First-principles data

## Ca2 Ni1 (I4/mcm)
PBEsol results
basal-plane ρλ: 23.52 10⁻¹⁶ Ω m²
ρ0λ along c: 16.00 10⁻¹⁶ Ω m²
ν (Hill average): 0.290
polycrystalline P-wave velocity: 4.488 km s⁻¹
speed of sound (shear waves, polycrystal): 2.438 km s⁻¹
θD from elastic constants: 277.8 K